Computed values

Within PBEsol, a neutral Rh-on-Mn antisite in TiMnRhSn (space group F-43m) (32-atom cell, from the pure elements) is found to have a formation energy of -0.76 eV.
Within PET-OMat-S (machine-learned potential), the neutral Pd_Zn defect in BaPdZnAl (space group R3m, No. 160) (relative to the pure elements, supercell of 32 atoms) is found to have a formation energy of -0.49 eV.
Within r2SCAN, the neutral Ta_Nb defect in TaNbSi3C5 (space group P3m1, No. 156) (relative to the pure elements, supercell of 40 atoms) is found to have a formation energy of -0.16 eV.
Within r2SCAN, the neutral Al_W defect in Ti2WAl (space group P4/mmm, No. 123) (relative to the pure elements, supercell of 32 atoms) is found to have a formation energy of -0.72 eV.
Within optB88-vdW, the neutral Vac_Ir defect in IrCu3 (space group P6_3/mmc, No. 194) (supercell of 24 atoms, under copper-rich conditions) (remark: doubtful: it includes the strain energy of another functional's geometry) is found to have a formation energy of 0.60 eV.
Within PBEsol, the neutral Cu_Mn defect in MnRh4CuGa2 (space group P4/mmm, No. 123) (relative to the pure elements, supercell of 32 atoms) (remark: not the ground state) is found to have a formation energy of 0.43 eV.
Within vdW-DF2, a neutral Mo vacancy (next to 2 S) in WMo3S4Te4 (space group Pmm2) (24-atom cell, from the pure elements) (remark: doubtful: it includes the strain energy of another functional's geometry) is found to have a formation energy of 2.63 eV.
Within r2SCAN, the neutral Sc_Te defect (site 1 of 3) in Sc5SiTe5 (space group P-1, No. 2) (relative to the pure elements, supercell of 33 atoms) is found to have a formation energy of 2.70 eV.
The neutral Vac_Sc defect (site 2 of 2) in MgSc2TaN4 (space group P2/m, No. 10) (relative to the pure elements, supercell of 32 atoms) was studied in PET-OMAD-S (machine-learned potential), where its formation energy equals 5.69 eV.
Within PBEsol, the neutral Se_Pt defect in a sheet of MnPt2Se6 (relative to the pure elements, supercell of 27 atoms) is found to have a formation energy of 1.42 eV.
The neutral Te_Mo defect (site 1 of 2) in BaMo6Te6 (space group P-6, No. 174) (relative to the pure elements, supercell of 26 atoms) was studied in HSE06 (remark: doubtful: it includes the strain energy of another functional's geometry), where its formation energy equals 2.69 eV.
The neutral Y_Mg defect (site 1 of 2) in Mg2Y3 (space group P4/mmm, No. 123) (supercell of 40 atoms, under yttrium-rich conditions) was studied in MS0 (remark: doubtful: it includes the strain energy of another functional's geometry), where its formation energy equals 0.76 eV.